Simulation summary

* B1 C1 Co1 Hf1 (space group P4/nmm, #129): r2SCAN Co local moment 0.13 μ_B
* Fe2 Ga1 Si1 (space group P4/mmm, #123): r2SCAN Fe local moment 0.15 μ_B
* Li4 N8 Np1 Ta3 (space group R-3m, #166): r2SCAN Np local moment 1.67 μ_B, Ta local moment 0.04 μ_B
* Br6 Mg1 Pu1 Tl1 (space group P-31c, #163): r2SCAN+rVV10 Pu local moment 4.80 μ_B
* Ni4 Pt1 (space group I4/m, #87): r2SCAN Ni local moment 0.86 μ_B, Pt local moment 0.39 μ_B
* Cs2TaI6 (space group Fm-3m): r2SCAN+rVV10 Ta local moment 0.69 μ_B
* Cu3 Mn1 S4 (space group I-42m, #121): r2SCAN Mn local moment 3.37 μ_B, S local moment -0.17 μ_B
* Ac6 Np1 O12 (space group R-3, #148): r2SCAN+U Np local moment 1.09 μ_B